According to PBEsol, K₂RbYI₆ (R3) has a lowest q = 0 optical phonon frequency ν_opt (minus sign if imaginary) of 25.28 cm-1.
At the PBEsol level, Ti5Ta (P-1) shows a lowest q = 0 optical phonon frequency ν_opt (minus sign if imaginary) of -45.94 cm-1.
At the PET-OMAD-S (machine-learned potential) level, YNbN₂ (P6₃/mmc) (remark: without LO-TO splitting) shows an ω_max(Γ) of 635 cm-1.
According to AM05, CaRh₂GaSi (I4mm) has a DOS near E_F (about ±0.2 eV) of 0.407 states/eV per atom.
At the HSE06 level, NaLi2Sb (Amm2) shows a theoretical min. direct gap of 0.968 eV.
At the r²SCAN level, BaPbWO₆ (P312) shows an electron band mass of 0.48 m0.
According to r²SCAN, ordered Mg₀.₂₅Cd₀.₂₅Zn₀.₅Te (P4̄m2) has a lowest q = 0 optical phonon frequency ν_opt (minus sign if imaginary) of 37.13 cm-1, a directionally averaged lattice thermal conductivity κ_L at 300 K of 6.565 W/(m K), a lattice contribution to the thermal conductivity normal to the c axis at 300 K of 7.330 W/(m K), a κ_L along the c axis at 300 K of 5.037 W/(m K) and an average κ_L at 300 K (isotopically pure) of 6.758 W/(m K).
According to rev-vdW-DF2, TiGeO₄ (Pmn2₁) has a theoretical min. direct gap of 1.648 eV.
According to LDA, ordered Hg₀.₅Cd₀.₂₅Zn₀.₂₅Te (I4̄) has a c44 of 23.67 GPa, a Poisson's ratio ν_H in the Hill approximation of 0.341, an aggregate compressional wave velocity V_P of 3.171 km s⁻¹, a S-wave velocity of the polycrystalline material of 1.556 km s⁻¹ and a θ_D from elastic constants of 163.9 K.
At the PET-OMat-S (machine-learned potential) level, Hg₄RhNi (I4/mmm) shows a mean atomic volume of 21.4 Å³ per atom.
At the HSE06 level, ordered Li₂SnSe₁.₅S₀.₅Te (P1) shows a mean atomic volume of 27.3 Å³ per atom.
According to HSE06, NbAu (P4/mmm) has a DOS near E_F (about ±0.4 eV) of 0.604 states/eV per atom.